We ran B2GP-PLYP-D3(BJ)//ωB97X-D3(BJ) on the gas-phase dissociative ionization e⁻ + VCl3(NHtBu) → VCl2(NHtBu)⁺ + Cl + 2 e⁻ (remark: not checked against measurements; spin-contaminated) and found that its reaction threshold energy from thermochemistry at 0 K is 11.19 eV. We ran LAK on r2SCAN geometries on an O atom (bonded to 2 In and 1 Ga; 3.76 Å from the defect) at an O vacancy holding two H (charge 0; as two H on metals; the missing O was bonded to 3 In and 1 Zn; nearest metals In at 2.2 Å, Zn at 2.2 Å, In at 2.3 Å, In at 2.5 Å and Ga at 3.2 Å) in amorphous In-Ga-Zn oxide (In:Ga:Zn = 4:1:1) (remark: such values missed their lab check; a learned potential made the glass) and found that its ¹⁷O quadrupolar coupling constant C_Q is 4.95 MHz. We ran DFT (r2SCAN) on Re impurity at the (10-11) symmetric tilt boundary with [1-210] tilt axis in hexagonal close-packed Ru (most stable site, one solute atom per 0.66 nm²) and found that its distance between the rhenium solute and its closest ruthenium neighbor is 2.62 Å, its Q_Bader(Re solute) is 0.33 e and its volume of the Voronoi polyhedron around the Re solute is 14.1 Å^3. We ran hybrid DFT (HSE06) on magnesium incorporated on the gallium sublattice neighboring a phosphorus vacancy (MgGa–VP) in cubic GaP (charge +1, spin 1/2, about C3v symmetry, nucleus: Ga with 4 P at 2.36 to 2.39 Å, 3.67 Å from the atom with the most spin, mean of 3 alike) (remark: this charge is never the stable one; the isotropic part lacks core polarization) and found that its ⁶⁹Ga A-tensor eigenvalue of least magnitude is 11.2 MHz, its gallium-69 hyperfine parameter along the principal axis of second-strongest coupling is 11.6 MHz and its principal value of A(⁶⁹Ga) with the greatest magnitude is 16.1 MHz.